Computed values

r2SCAN+rVV10 predicts that Na₂TlInSe₄ [I-4, #82] has an average Bader charge of Na of 0.85 e, an average Bader charge of Tl of 0.78 e, an average Bader charge of In of 1.16 e and an average Bader charge of Se of -0.91 e.
r2SCAN shifted to the HSE06 gap predicts that Na₃Ca₂NpS₆ [C2/m, #12] has a refractive index at 589 nm normal to the ab plane of 2.39, a refractive index along the b axis at 589 nm of 2.51 and a refractive index along the a axis at 589 nm of 2.56.
r2SCAN predicts that La2Au4SnSb [P-3m1] has a computed E_gap with SO coupling of 0.00 eV.
r2SCAN predicts that Ag₅SF₂ [Cm, #8] has an incompressibility of 73 GPa.